Simulation summary

Within r2SCAN with half a core hole, an O atom (neighbours Zn at 1.99 Å (which has 4 O), In at 2.03 Å (4 O), In at 2.09 Å (6 O)) in a-InGaZnO4 cooled at a rate of 270 × 10¹² K/s (defect-free quenched configuration #7, spectral broadening 1 eV, measured ZnO peak used as the energy calibration standard) (remark: such values missed their lab check; a learned potential made the glass) is found to have an onset energy of the oxygen K-edge NEXAFS spectrum at the 0.25 Mb level of 530.87 eV, an O K-edge XAS intensity-weighted average energy (IWAE, 528–548 eV) of 538.21 eV, a photon energy of the 1st of 2 absorption maxima at the oxygen K edge of 535.6 eV and a hν at the 2nd of 2 O K-edge absorption maxima of 537.9 eV.